compound; system; theory; remark; total electron impact ionisation cross-section at 10 eV [Å²]; total electron impact ionisation cross-section at 12 eV [Å²]; total electron impact ionisation cross-section at 15 eV [Å²]; total electron impact ionisation cross-section at 20 eV [Å²]; total electron impact ionisation cross-section at 30 eV [Å²]; total electron impact ionisation cross-section at 50 eV [Å²]
gaseous FeCl2(CO)4; name: tetracarbonyldichloroiron; binary-encounter-Bethe (BEB) theory on Hartree-Fock orbitals with an ωB97M-V threshold; "not checked against measurements; Hartree-Fock's electronic state may differ from DFT's"; 0.500; 1.84; 3.98; 7.17; 13.1; 18.5
gaseous InOF; name: fluorooxoindium; binary-encounter-Bethe (BEB) theory on Hartree-Fock orbitals with an ωB97M-V threshold; not checked against measurements; 0.0167; 0.391; 1.12; 2.27; 3.98; 5.88
gaseous Zr(OtBu)4; name: tetrakis(tert-butoxo)zirconium; binary-encounter-Bethe (BEB) theory on Hartree-Fock orbitals with an ωB97M-V threshold; "not checked against measurements; Hartree-Fock's electronic state may differ from DFT's"; 0.245; 1.06; 4.39; 15.2; 32.2; 47.3
gaseous As(CF3); name: (trifluoromethyl)arsenic; binary-encounter-Bethe (BEB) theory on Hartree-Fock orbitals with an ωB97M-V threshold; not checked against measurements; 0.0209; 0.418; 1.12; 2.18; 4.38; 6.57
gaseous GaMe2(OSiMe3); name: dimethyl(trimethylsiloxo)gallium; binary-encounter-Bethe (BEB) theory on Hartree-Fock orbitals with an ωB97M-V threshold; not checked against measurements; 0.0594; 0.508; 1.98; 7.06; 14.2; 20.3
gaseous AlMe2(NHMe); name: dimethyl(methylamido)aluminium; binary-encounter-Bethe (BEB) theory on Hartree-Fock orbitals with an ωB97M-V threshold; not checked against measurements; 0.208; 0.708; 2.00; 5.37; 10.0; 13.7
gaseous PPhCl2; name: dichloro(phenyl)phosphine; binary-encounter-Bethe (BEB) theory on Hartree-Fock orbitals with an ωB97M-V threshold; not checked against measurements; 0.114; 1.03; 3.15; 7.73; 14.4; 20.0
gaseous BMe2(NSi2H6); name: (disilylamino)dimethylborane; binary-encounter-Bethe (BEB) theory on Hartree-Fock orbitals with an ωB97M-V threshold; not checked against measurements; 0.000350; 0.287; 1.75; 5.87; 11.9; 16.5
gaseous Mg(SiH3)Cl; name: chloro(silyl)magnesium; binary-encounter-Bethe (BEB) theory on Hartree-Fock orbitals with an ωB97M-V threshold; not checked against measurements; 0.0554; 0.551; 2.38; 5.25; 8.61; 10.6
gaseous GeMe(OMe); name: methoxo(methyl)germanium; binary-encounter-Bethe (BEB) theory on Hartree-Fock orbitals with an ωB97M-V threshold; not checked against measurements; 0.331; 0.799; 1.81; 4.14; 7.54; 10.2
gaseous GeH3I; name: iodogermane; binary-encounter-Bethe (BEB) theory on Hartree-Fock orbitals with an ωB97M-V threshold; not checked against measurements; 0.232; 1.18; 3.00; 5.65; 8.67; 10.3
gaseous MgCl(OtBu); name: (tert-butoxo)chloromagnesium; binary-encounter-Bethe (BEB) theory on Hartree-Fock orbitals with an ωB97M-V threshold; not checked against measurements; 0.0996; 0.554; 2.32; 6.44; 12.2; 17.0
gaseous SnBrI3; name: bromotriiodotin; binary-encounter-Bethe (BEB) theory on Hartree-Fock orbitals with an ωB97M-V threshold; not checked against measurements; 0.0488; 1.54; 5.80; 11.8; 18.3; 22.0
gaseous RhO2; name: rhodium dioxide; binary-encounter-Bethe (BEB) theory on Hartree-Fock orbitals with an ωB97M-V threshold; "not checked against measurements; its ionization threshold is unsure; Hartree-Fock's electronic state may differ from DFT's"; 0.00140; 0.103; 0.540; 1.78; 3.88; 5.90
gaseous S2; name: disulfur; binary-encounter-Bethe (BEB) theory on Hartree-Fock orbitals with an ωB97M-V threshold; not checked against measurements; 0.106; 0.589; 1.60; 3.37; 5.52; 6.96
gaseous SiCl2(SMe); name: dichloro(methanethiolato)silicon; binary-encounter-Bethe (BEB) theory on Hartree-Fock orbitals with an ωB97M-V threshold; not checked against measurements; 0.262; 0.755; 2.36; 6.00; 10.9; 14.7
gaseous IrF(NH2); name: amidofluoroiridium; binary-encounter-Bethe (BEB) theory on Hartree-Fock orbitals with an ωB97M-V threshold; "not checked against measurements; Hartree-Fock's electronic state may differ from DFT's; a ground state's spin is unsure"; 0.0635; 0.350; 1.25; 2.91; 5.58; 7.93
gaseous VOF; name: fluorooxovanadium; binary-encounter-Bethe (BEB) theory on Hartree-Fock orbitals with an ωB97M-V threshold; "not checked against measurements; Hartree-Fock's electronic state may differ from DFT's"; 0.0423; 0.235; 0.674; 1.79; 3.51; 5.15
gaseous TiH(NHMe)3; name: hydridotris(methylamido)titanium; binary-encounter-Bethe (BEB) theory on Hartree-Fock orbitals with an ωB97M-V threshold; "not checked against measurements; Hartree-Fock's electronic state may differ from DFT's"; 0.628; 1.72; 3.63; 7.83; 14.0; 19.1
gaseous Zn(OH)(dmap); name: (1-dimethylamino-2-propoxo)(hydroxo)zinc; binary-encounter-Bethe (BEB) theory on Hartree-Fock orbitals with an ωB97M-V threshold; not checked against measurements; 0.135; 0.503; 1.82; 5.59; 11.9; 18.0
gaseous ZrCl3(NC4H8); name: trichloro(pyrrolidino)zirconium; binary-encounter-Bethe (BEB) theory on Hartree-Fock orbitals with an ωB97M-V threshold; "not checked against measurements; Hartree-Fock's electronic state may differ from DFT's"; 0.134; 0.432; 2.49; 8.00; 15.8; 22.4
gaseous GeBr2; name: dibromogermylene; binary-encounter-Bethe (BEB) theory on Hartree-Fock orbitals with an ωB97M-V threshold; not checked against measurements; 0.0210; 0.637; 2.72; 5.77; 9.24; 11.4
gaseous ScH(NHMe)2; name: hydridobis(methylamido)scandium; binary-encounter-Bethe (BEB) theory on Hartree-Fock orbitals with an ωB97M-V threshold; "not checked against measurements; Hartree-Fock's electronic state may differ from DFT's"; 0.273; 1.18; 2.79; 6.01; 10.4; 14.0
gaseous GeMe3(OCH2CF3); name: trimethyl(2,2,2-trifluoroethoxy)germane; binary-encounter-Bethe (BEB) theory on Hartree-Fock orbitals with an ωB97M-V threshold; not checked against measurements; 0.0174; 0.314; 1.22; 4.59; 10.7; 16.7
gaseous SiHEt3; name: triethylsilane; binary-encounter-Bethe (BEB) theory on Hartree-Fock orbitals with an ωB97M-V threshold; not checked against measurements; 0.0284; 0.636; 2.37; 7.03; 13.8; 19.3
gaseous TeMeCl; name: chloro(methyl)tellurium; binary-encounter-Bethe (BEB) theory on Hartree-Fock orbitals with an ωB97M-V threshold; not checked against measurements; 0.509; 1.19; 2.71; 5.37; 8.74; 11.0
gaseous CoCl2(C2H4); name: dichloro(ethylene)cobalt; binary-encounter-Bethe (BEB) theory on Hartree-Fock orbitals with an ωB97M-V threshold; "not checked against measurements; Hartree-Fock's electronic state may differ from DFT's"; 0.0113; 0.240; 1.90; 4.91; 9.22; 12.9
gaseous AsH2(SH); name: (sulfanyl)arsine; binary-encounter-Bethe (BEB) theory on Hartree-Fock orbitals with an ωB97M-V threshold; not checked against measurements; 0.126; 0.942; 2.30; 4.64; 7.36; 9.03
gaseous As(SiH3)3; name: tris(silyl)arsine; binary-encounter-Bethe (BEB) theory on Hartree-Fock orbitals with an ωB97M-V threshold; not checked against measurements; 0.180; 1.08; 3.44; 7.84; 13.6; 16.9
gaseous SiMe2(NH2)2; name: diaminodimethylsilane; binary-encounter-Bethe (BEB) theory on Hartree-Fock orbitals with an ωB97M-V threshold; not checked against measurements; 0.117; 0.535; 1.69; 4.78; 9.35; 13.2
gaseous As(SiMe3)Cl2; name: dichloro(trimethylsilyl)arsine; binary-encounter-Bethe (BEB) theory on Hartree-Fock orbitals with an ωB97M-V threshold; not checked against measurements; 0.301; 0.804; 2.92; 8.11; 15.2; 20.6
gaseous MoH2Cl3; name: trichlorodihydridomolybdenum; binary-encounter-Bethe (BEB) theory on Hartree-Fock orbitals with an ωB97M-V threshold; "not checked against measurements; Hartree-Fock's electronic state may differ from DFT's"; 0.0681; 0.285; 1.40; 4.92; 9.55; 13.2